When 1T-tin diselenide [P-3m1] (-2% biaxial strain in the (0001) plane) is calculated with LDA+SOC, the calculated smallest direct gap is 1.046 eV. When unstrained SnSe2 (CdI2 type, P-3m1) is measured, the smallest direct gap is 1.62 eV (single crystal, 300 K, forbidden direct transitions, optical absorption edge).

When orthorhombic BiSbO4 (bismuth antimonate) [Cmmm] (+2.4% uniaxial strain along [001], other dimensions held) is calculated with HSE06@PBE, the calculated smallest direct gap is 3.092 eV.

We ran GGA-PBEsol on cubic Fe2Ni [Fd-3m] and found that its calculated band gap is 0.00 eV.

When monoclinic CaCdBr4 [C2/m] (on the lattice of CaCdCl4) is calculated with PBEsol+D3, the shear modulus (Hill average) is 16.75 GPa and the Young's modulus (Hill average) is 46.30 GPa.

We ran PW91 on trigonal Li2CuCl3 [P-3m1] (on the lattice of Li2CuBr3) and found that its calculated band gap is 1.76 eV.

When rhombohedral Mg2TiSnO6 [R3] is calculated with MACE-MPA-0 (machine-learned potential), the shear modulus (Hill average) is 75.30 GPa, the Young's modulus (Hill average) is 194.1 GPa, the elastic constant C11 is 286.8 GPa, the elastic constant C12 is 124.5 GPa, the elastic constant C13 is 83.04 GPa and the elastic constant C33 is 239.0 GPa.

When cubic W (tungsten) [Pm-3n] is calculated with r²SCAN, the density of states within about 0.2 eV of the Fermi level is 0.270 states/eV per atom and the energy relative to the fcc structure is -448.9 meV/atom.

When tetragonal Ba3Ru2O7 [I4/mmm] is calculated with SevenNet-0 (machine-learned potential), the volume is 15.0 Å³/atom.